First-principles data

formula & case & functional & remark & result \\
\hline
isolated neutral S–Hf atom pair & lowest-energy electronic solution found, vs. two non-interacting atoms & scalar-relativistic ωB97M-V & not checked against measurements; lacks spin-orbit coupling, which matters here & two-body interaction energy at 0.9 Å separation 197.1 eV; two-body interaction energy at 1 Å separation 123.9 eV; two-body interaction energy at 1.1 Å separation 78.41 eV; two-body interaction energy at 1.2 Å separation 50.72 eV; two-body interaction energy at 1.3 Å separation 32.29 eV; two-body interaction energy at 1.4 Å separation 18.94 eV \\
isolated neutral Cu–Lu atom pair & lowest-energy electronic solution found, vs. two non-interacting atoms & scalar-relativistic Hartree-Fock & not checked against measurements & two-body interaction energy at 0.35 Å separation 7353.6 eV; two-body interaction energy at 0.4 Å separation 4934.3 eV; two-body interaction energy at 0.45 Å separation 3425.5 eV; two-body interaction energy at 0.5 Å separation 2447.1 eV; two-body interaction energy at 0.6 Å separation 1311.3 eV; two-body interaction energy at 0.7 Å separation 711.1 eV \\
isolated neutral Ru–Ba atom pair & lowest-energy electronic solution found, vs. two non-interacting atoms & scalar-relativistic r2SCAN & not checked against measurements & two-body interaction energy at 0.35 Å separation 9057.3 eV; two-body interaction energy at 0.4 Å separation 6262.6 eV; two-body interaction energy at 0.45 Å separation 4521.4 eV; two-body interaction energy at 0.5 Å separation 3348.4 eV; two-body interaction energy at 0.6 Å separation 1893.2 eV; two-body interaction energy at 0.7 Å separation 1092.3 eV \\
isolated neutral K–Pd atom pair & lowest-energy electronic solution found, vs. two non-interacting atoms & scalar-relativistic PBE0 & not checked against measurements & two-body interaction energy at 0.25 Å separation 9166.6 eV; two-body interaction energy at 0.3 Å separation 6114.7 eV; two-body interaction energy at 0.35 Å separation 4165.3 eV; two-body interaction energy at 0.4 Å separation 2903.2 eV; two-body interaction energy at 0.45 Å separation 2092.5 eV; two-body interaction energy at 0.5 Å separation 1547.2 eV \\
isolated neutral Ti–Xe atom pair & lowest-energy electronic solution found, vs. two non-interacting atoms & scalar-relativistic MP2 & not checked against measurements & two-body interaction energy at 0.4 Å separation 3649.1 eV; two-body interaction energy at 0.45 Å separation 2661.7 eV; two-body interaction energy at 0.5 Å separation 1968.0 eV; two-body interaction energy at 0.6 Å separation 1090.5 eV; two-body interaction energy at 0.7 Å separation 647.7 eV; two-body interaction energy at 0.8 Å separation 413.4 eV \\
an isolated pair of neutral S and Ru atoms & lowest electronic state found, relative to the separate atoms & scalar-relativistic r2SCAN & not checked against measurements & two-body interaction energy at 1.2 Å separation 36.65 eV; two-body interaction energy at 1.3 Å separation 21.18 eV; two-body interaction energy at 1.4 Å separation 11.37 eV; two-body interaction energy at 1.5 Å separation 5.209 eV; two-body interaction energy at 1.6 Å separation 1.297 eV; two-body interaction energy at 1.8 Å separation -3.038 eV \\
isolated neutral Cu–Sb atom pair & lowest-energy electronic solution found, vs. two non-interacting atoms & scalar-relativistic Hartree-Fock & not checked against measurements & two-body interaction energy at 0.7 Å separation 685.9 eV; two-body interaction energy at 0.8 Å separation 422.7 eV; two-body interaction energy at 0.9 Å separation 267.6 eV; two-body interaction energy at 1 Å separation 166.4 eV; two-body interaction energy at 1.1 Å separation 103.1 eV; two-body interaction energy at 1.2 Å separation 64.97 eV \\
isolated neutral Be–Pb atom pair & lowest-energy electronic solution found, vs. two non-interacting atoms & scalar-relativistic r2SCAN & not checked against measurements; lacks spin-orbit coupling, which matters here & two-body interaction energy at 0.8 Å separation 125.5 eV; two-body interaction energy at 0.9 Å separation 79.79 eV; two-body interaction energy at 1 Å separation 52.00 eV; two-body interaction energy at 1.1 Å separation 34.57 eV; two-body interaction energy at 1.2 Å separation 23.28 eV; two-body interaction energy at 1.3 Å separation 15.75 eV \\
isolated neutral N–Tc atom pair & lowest-energy electronic solution found, vs. two non-interacting atoms & scalar-relativistic PBE0 & not checked against measurements & two-body interaction energy at 1 Å separation 28.72 eV; two-body interaction energy at 1.1 Å separation 12.99 eV; two-body interaction energy at 1.2 Å separation 3.979 eV; two-body interaction energy at 1.3 Å separation -1.084 eV; two-body interaction energy at 1.4 Å separation -3.721 eV \\
isolated neutral H–Sb atom pair & lowest-energy electronic solution found, vs. two non-interacting atoms & scalar-relativistic PBE0 & not checked against measurements & two-body interaction energy at 1.2 Å separation 1.581 eV; two-body interaction energy at 1.3 Å separation -0.317 eV; two-body interaction energy at 1.4 Å separation -1.479 eV \\
isolated neutral Ni–Bi atom pair & lowest-energy electronic solution found, vs. two non-interacting atoms & scalar-relativistic Hartree-Fock & not checked against measurements; lacks spin-orbit coupling, which matters here & two-body interaction energy at 1.6 Å separation 16.81 eV; two-body interaction energy at 1.8 Å separation 7.806 eV; two-body interaction energy at 2 Å separation 3.882 eV; two-body interaction energy at 2.2 Å separation 2.044 eV \\
isolated neutral F–Rb atom pair & lowest-energy electronic solution found, vs. two non-interacting atoms & scalar-relativistic r2SCAN & not checked against measurements & two-body interaction energy at 0.15 Å separation 11003.4 eV; two-body interaction energy at 0.2 Å separation 6430.3 eV; two-body interaction energy at 0.25 Å separation 4099.2 eV; two-body interaction energy at 0.3 Å separation 2698.6 eV; two-body interaction energy at 0.35 Å separation 1837.9 eV; two-body interaction energy at 0.4 Å separation 1293.2 eV \\